Within GGA-PBEsol, ordered Hf0.5Zr0.5SiO4 [I-4m2] (-1.6% uniaxial strain along [100]) is found to have a lattice constant c of 6.003 Å, a density of 5.870 g/cm³, a mean distance to the nearest neighbour of 1.705 Å, a shortest distance from O to its first shell of neighbours of 1.628 Å, a longest distance from O to its first shell of neighbours of 1.631 Å and a mean transverse strain of 0.306 %.

Within PET-MAD-S 1.6 (machine-learned potential), Br6Cs5Rb [P2/m] is found to have a lowest optical phonon at the zone centre (negative if imaginary) of 33.79 cm⁻¹.

IrNi4Si10 [Immm] was studied in GGA-PBE, where its density of states within about 0.4 eV of the Fermi level equals 0.231 states/eV per atom.

Within r²SCAN, CrMg4O7Sc [P6_3/mmc] is found to have a net moment of 0.2 μB per atom.

Within GW (G0W0 from PBE), O3Te [R-3c] (+3.38% shear strain between [0001] and [11-20]) is found to have a calculated smallest direct gap of 2.781 eV.

InSScSi [P3m1] was studied in vdW-DF-cx, where its volume equals 24 Å³ per atom.

Within GGA-PBE, Ge3Si2Sn [Cm] is found to have an energy of formation of 0.1 eV per atom.

NbSe3TeW [P3m1] (+0.75% biaxial strain in the (0001) plane) was studied in PBE+D3(BJ), where its density of states within about 0.2 eV of the Fermi level equals 0.632 states/eV per atom, its energy relative to the unstrained cell equals 1.052 meV/atom and its mean in-plane stress, positive in tension equals 1.354 GPa.

Within GGA-PBEsol, ordered Sr0.5Ba0.5HfO3 [P4/mmm] (on the lattice of SrPbHf2O6) is found to have a shear modulus (Hill average) of 110.8 GPa, a Young's modulus (Hill average) of 277.9 GPa, an elastic constant C11 of 389.2 GPa, an elastic constant C12 of 89.54 GPa and an elastic constant C13 of 87.11 GPa.

ordered W0.8Mo0.2N [Cm] was studied in revPBE, where its density of states within about 0.2 eV of the Fermi level equals 0.543 states/eV per atom.

Within GGA-PBEsol, AsLiMg [Pnma] (remark: without LO-TO splitting) is found to have a top optical phonon of 397 cm⁻¹.

Within GGA-PBE, N6W5Zr [P-31m] is found to have a lattice constant a of 4.999 Å, a lattice constant c of 5.822 Å, a density of 14.42 g/cm³, a mean distance to the nearest neighbour of 2.196 Å, a shortest distance from W to its first shell of neighbours of 2.179 Å and a longest distance from W to its first shell of neighbours of 2.224 Å.

AsBiClCu [R3m] (at 3 GPa) was studied in MACE-MPA-0+D3(BJ) (machine-learned potential), where its volume equals 24 Å³ per atom.

B4Ta3Ti [Pm-3m] was studied in rSCAN, where its density of states within about 0.2 eV of the Fermi level equals 0.210 states/eV per atom.

YSc2InN4 [I-4m2] (+1% biaxial strain in the (001) plane) was studied in LAK, where its calculated band gap equals 1.4 eV.

Within GGA-PBE, BaO9Ru3Sr2 [Cmmm] (-4.5% biaxial strain in the (100) plane, other dimensions held) is found to have a mean distance to the nearest neighbour of 2.077 Å, a shortest distance from Sr to its first shell of neighbours of 2.617 Å and a longest distance from Sr to its first shell of neighbours of 2.820 Å.